At the RPBE ΔSCF on r2SCAN+rVV10 geometries level, a surface W atom (bonded to H and 10 W; level with the adsorbate-free surface's top heavy atom; one of 2 alike) beside reacted HBr (split into Br (on W) and H (on W)) on clean W(110) (at a coverage of 0.88/nm²) (remark: its lab check passed, but had no case like this; other products may be lower) shows a W 4f7/2 binding energy (referenced to the Fermi level, calibrated to one measured line) of 31.21 eV and a W 4f7/2 binding energy shift relative to the substrate peak of -0.19 eV.